First-principles data

When a substitutional Co impurity at the Hf site in baddeleyite-type HfO<sub>2</sub> (q = -1, S = 2, approximate C1 symmetry) is calculated with r2SCAN on HSE06 geometries, the net spin on all the Co atoms is 3.07 electrons, the net spin on all the Hf atoms is 0.02 electrons and the net spin on all the O atoms is 0.91 electrons.

When Co on Ga's site in β-Ga2O3 (C2/m) (charge -1, spin 3/2, on the Ga site with 6 O at a mean 2.00 Å, about Cs symmetry) is calculated with r2SCAN on HSE06 geometries, the net spin on all the Co atoms is 2.68 electrons, the net spin on all the Ga atoms is 0.02 electrons and the net spin on all the O atoms is 0.30 electrons.